Crystal; Space group; Case; Theory; Remark; Work function [eV]
LaAlSi2 (11-20); P-3m1; 8.3 Å film; BEEF-vdW; -; 3.72
ScAuAg (100); P4/nmm; 5.3 Å film; PBEsol; -; 3.92
NiAuIn2 (11-20); P-3m1; 4.2 Å film; AM05; -; 4.04
ordered GeSe0.5Te0.5; -; Li substitutional on Ge (3-fold site) in a sheet, 25% Li; HSE06; doubtful: the k-mesh, or the interpolation on it, may be too coarse; 4.76
iron thiochromite (FeCr2S4); C2/m; (010) facet, 6.2 Å film; r2SCAN; doubtful; 5.13
Li2CdTl (110); F-43m; 4.8 Å film; PBEsol; doubtful; 3.75
ordered Ta0.5Nb0.5NiAl2 (010); Cm; 5.6 Å film; BEEF-vdW; -; 4.49
Mg2LaAs2 (11-20); P-3m1; 10.9 Å film; r2SCAN; -; 2.91
CaPdNiP2; -; film, in (100) orientation,, about 8 Å thick, with Ba for the outermost Ca; r2SCAN; -; 2.95
Hf2MnRh; Fm-3m; (110) surface, 4.5 Å film; PBEsol+SOC; -; 4.10
TaPd2; -; film, in (001) orientation,, about 12 Å thick, with Pt for the outermost Pd; HSE06; -; 5.69
Pt2Cu; -; film, in (0001) orientation,, about 13 Å thick, with Au for the outermost Pt; LDA; doubtful; 5.37
Mg2Ag3In; P-3m1; (11-20) surface, 4.7 Å film; LDA; -; 4.27
ordered Sr0.5Ca0.5Ag; -; film, in (110) orientation,, about 11 Å thick, with Y for the outermost Ca; HSE06; -; 2.71
MgAu4Zn2Al (10-10); R-3m; 3.9 Å film; HSE06; -; 4.19
V2In; I4/mmm; (100) surface, 6.3 Å film; LDA; -; 3.91
platinum monosilicide (PtSi); -; film, in (101) orientation,, about 8 Å thick, with Pd for the outermost Pt; r2SCAN; -; 4.54
Ba3Ga2 (110); C2/c; 12.3 Å film; r2SCAN+SOC; -; 2.26
MgScGa (10-10); P-62m; 18.1 Å film; SG4; -; 3.40
Y2ZrAs3; I4/mmm; (110) surface, 11.3 Å film; r2SCAN+D3(BJ); -; 3.50
Pd4Au5; -; film, in (001) orientation,, about 12 Å thick ({100} on the underlying cubic axes), with Cu for the outermost Au; PBEsol; -; 5.00
La2Pd4P3 (100); I-4m2; 8.3 Å film; r2SCAN; -; 3.93
ZrTi2Ni9; R-3m; (0001) surface, 18.7 Å film; r2SCAN+SOC; -; 4.96
PdSn (11-20); P63/mmc; 6.1 Å film; HSE06; -; 4.52